First-principles data

formula  space group  system  functional  remark  result
Ag4TiTe4  I-42m  Hf substituting for Ti, 1 in 4  DFT (PBEsol)  -  substitutional energy -0.31 eV
Al5Rh4Ta  P4/mmm  (110) surface plane, 4.2 Å film  r2SCAN+SOC  doubtful  density of electronic states g(E) within roughly 0.2 eV on either side of the Fermi level 0.492 states/eV per atom
CsCl-type CoSi  Pm-3m  -  PBEsol+SOC  -  density of electronic states g(E) within roughly 0.4 eV on either side of the Fermi level 0.697 states/eV per atom; maximum local spin moment 0.471 μ_B; max. abs. orbital moment on a single atom 0.012 μ_B
NP-LaPdSn  -  -  DFT (PBEsol)  -  formation energy from the elements -0.94 eV/atom
Hf5CN4  I4/mmm  neutral Hf vacancy (next to 1 C and 5 N), 50-atom cell, from the pure elements  PET-OMat-S (machine-learned potential)  -  formation energy 2.72 eV
AuInZr  P-62m  -  HSE06 hybrid DFT  -  density of electronic states g(E) within roughly 0.2 eV on either side of the Fermi level 0.320 states/eV per atom
AlAuTi  I4mm  (110) surface plane, 10.4 Å film  DFT (PBEsol)  -  density of electronic states g(E) within roughly 0.2 eV on either side of the Fermi level 0.792 states/eV per atom
Cu3Au-type Ni3Sn  -  Cr_{Sn} center, 1 in 8  HSE06 hybrid DFT  -  maximum local spin moment 3.282 μ_B
Mo3S2SeTe3  Cm  free-standing 2D crystal, 1 layer  HSE06 hybrid DFT  doubtful  ionisation energy 5.83 eV
Al2CaRh2  P4/mbm  -  DFT (PBEsol)  -  elastic stiffness constant C33 255.9 GPa; elastic stiffness constant C44 43.05 GPa; Voigt-Reuss-Hill Poisson ratio ν_VRH 0.318; longitudinal wave speed c_L in a polycrystal 5.777 km/s; transverse wave speed c_T in a polycrystalline solid 2.987 km/s; elastic-constant Debye temperature T_D 395.7 K
Al4Co3Ni  P4/mmm  neutral V_{Ni} center, 32-atom cell, from the pure elements  PET-OMat-S (machine-learned potential)  -  formation energy 1.24 eV
NbSn2S6  C2/m  sheet, 2 layers  rVV10  -  cleavage energy 0.37 J/m^2
NTi2Zn MAX phase  -  Pb_{Ti} center, 1 in 16  optPBE-vdW  -  density of electronic states g(E) within roughly 0.4 eV on either side of the Fermi level 0.540 states/eV per atom
CoNi3Pd  R3m  (11-20) surface plane, 5.1 Å film  r2SCAN meta-GGA  -  surface energy 2.07 J/m^2
Ge6Ir4La  -  (001)-oriented film, about 9 Å thick (on the ordered crystal's own axes)  DFT (PBEsol)  -  E_vac − E_F 4.71 eV
As3In5P2  I-4m2  (100) surface plane, 6.4 Å film  r2SCAN meta-GGA  -  EA 4.44 eV
Cl3IPdRb2  Amm2  -  LAK  -  average volume per atom 34.5 A^3/atom
IrNiSe4  C2/m  free-standing 2D crystal, 3 layers  r2SCAN+rVV10  -  cleavage energy 0.70 J/m^2
Rh12SbV3  Im-3m  -  PET-OMAD-S (machine-learned potential)  -  average volume per atom 13.6 A^3/atom
KNaCu2Te2  P-3m1  (11-20) surface, 11.0 Å film  SCAN+rVV10  doubtful: it includes the strain energy of another functional's geometry  surface energy 0.51 J/m^2
Mo5TaW4  P4/mmm  (101) surface plane, 9.3 Å film  HSE06 hybrid DFT  doubtful: it includes the strain energy of another functional's geometry  surface energy 3.99 J/m^2
SnTi2  Cmcm  (001) surface plane, 8.9 Å film  HSE06 hybrid DFT  -  density of electronic states g(E) within roughly 0.2 eV on either side of the Fermi level 0.800 states/eV per atom
Ir5Ti6W  Cmmm  neutral V_{Ir} center (site 2 of 3), 36-atom cell  r2SCAN+SOC  -  density of electronic states g(E) within roughly 0.4 eV on either side of the Fermi level 0.683 states/eV per atom
LuTlPo2  R-3m  -  PET-MAD-S 1.6 (machine-learned potential)  -  average volume per atom 36.6 A^3/atom